Simulation summary

crystal; symmetry; theory; mean atomic volume [Å^3/atom]
monoclinic Mg2CdHgSe4; Cm; DFT (PBEsol); 27
orthorhombic CaNbBi2O8; Cmmm; DFT (r2SCAN); 14